DFT results

Compound, Symmetry, Theory, Result, expt.
orthorhombic Ca2Pd2Sn, Fdd2, DFT-r2SCAN, D_calc 5.90 g/cm3; cohesive energy of the solid 3.94 eV atom⁻¹; DOS at the Fermi level 0.203 per eV per atom, -
inverse trirutile Cr2WO6, P42/mnm, r2SCAN+U, D_calc 6.81 g/cm3; E_compound − E_competing phases -19 meV/atom, density = 6680 kg/m³
tetragonal SrSm2FeSe5, I4/mcm, DFT-r2SCAN, D_calc 6.15 g/cm3; E_compound − E_competing phases 98 meV/atom, -
KTlGeTe5, I4/mcm, r2SCAN+rVV10, D_calc 6.04 g/cm3; E_compound − E_competing phases 15 meV/atom; cohesive energy of the solid 2.85 eV atom⁻¹, -
trigonal Zn35MnO36, P3m1, DFT-r2SCAN, D_calc 5.68 g/cm3; E_compound − E_competing phases 2 meV/atom; cohesive energy of the solid 3.82 eV atom⁻¹, -
hexagonal PdBi, P63/mmc, DFT-r2SCAN, D_calc 11.57 g/cm3; E_compound − E_competing phases -47 meV/atom; cohesive energy of the solid 3.49 eV atom⁻¹; DOS at the Fermi level 0.42 per eV per atom, "density = 11.88 g/cm³ (sobolevskite, X-ray density)"
monoclinic In4Se3S2, C2/m, r2SCAN+rVV10, D_calc 5.76 g/cm3; E_compound − E_competing phases 58 meV/atom; cohesive energy of the solid 3.39 eV atom⁻¹; DOS at the Fermi level 0.22 per eV per atom, -
orthorhombic KLaSi(CN2)4, P21212, r2SCAN+rVV10, D_calc 2.49 g/cm3; E_compound − E_competing phases 42 meV/atom; cohesive energy of the solid 5.91 eV atom⁻¹, -
cubic Sc3AlB, Pm-3m, DFT-r2SCAN, D_calc 2.86 g/cm3; E_compound − E_competing phases 161 meV/atom; cohesive energy of the solid 4.71 eV atom⁻¹; DOS at the Fermi level 0.98 per eV per atom, -
triclinic NaMo6Se8, P1, r2SCANh, D_calc 6.38 g/cm3; E_compound − E_competing phases 27 meV/atom, -
orthorhombic CeNiSi2, Cmcm, r2SCAN+rVV10, D_calc 6.28 g/cm3; E_compound − E_competing phases -43 meV/atom; cohesive energy of the solid 5.57 eV atom⁻¹; DOS at the Fermi level 0.86 per eV per atom, "density = 6.12 g/cm³ (CeNiSi2 type, X-ray density, X-ray diffraction)"
YMgGa, P-62m, DFT-r2SCAN, D_calc 4.50 g/cm3; E_compound − E_competing phases -50 meV/atom; cohesive energy of the solid 3.47 eV atom⁻¹; DOS at the Fermi level 0.11 per eV per atom, -